Simulation summary

According to rev-vdW-DF2//r²SCAN+rVV10, the reaction O-H* + O-SiH2I* → (O)2SiH2* + HI (later ligand exchange; following O-H* + SiH2I2 → O-SiH2I* + HI; the grafted Si is bonded to one O of the surface) on amorphous SiO2 with 4.1 OH per nm² (1.45 nm² cell) (remark: r2SCAN+rVV10 missed its lab check on barriers; one patch of a glass that a learned potential made) has an activation barrier of 0.69 eV and a backward barrier from the adsorbed products of 0.80 eV.